First-principles data

r²SCAN+rVV10 predicts that Cs3Na2SnP3 in Cmce has a K/μ of 1.78, a longitudinal wave velocity of 3.21 km s⁻¹, a S-wave velocity V_S of 1.82 km s⁻¹, a mean acoustic wave velocity of 2.03 km s⁻¹, a T_Debye of 192 K and a minimum phonon thermal conductivity of 0.39 W/(m·K).